DFT results

[r²SCAN+rVV10] PuSnBr5 (space group P-1), 119Sn Mössbauer parameters: isomer shift against CaSnO3 or SnO2 (Sn) = 3.96 mm/s, quadrupole splitting (Sn) = 0.57 mm/s, field gradient Vzz (Sn) = -6.77 ×10²¹ V/m², field gradient's asymmetry (Sn) = 0.28